At the DFT-r2SCAN level, the (0001) surface of rhombohedral YOF [R-3m] shows a γ_surf of 0.5 J m-2. According to DFT-r2SCAN, the Na2In3Ge3(0001) surface [#185] has a γ_surf of 0.5 J m-2. At the DFT-r2SCAN level, the Sc6Ti2O13(201) surface [#38] (remark: may be polar) shows a γ_surf of 1.2 J m-2. At the DFT-r2SCAN level, the Ag2PdPtS4(110) surface [#65] shows a γ_surf of 0.5 J m-2. According to DFT-r2SCAN, the (10-11) surface of RuB3 [P-6m2] has a γ_surf of 2.2 J m-2. According to DFT-r2SCAN, a (20-1) slab of calcium metavanadate (CaV2O6) [#12] has a γ_surf of 0.4 J m-2. According to r²SCAN+U, a (100) slab of nickel niobate (NiNb2O6) [#14] has a γ_surf of 1.1 J m-2. At the DFT-r2SCAN level, the Ag3In8Ga(110) surface [#5] shows a γ_surf of 0.6 J m-2.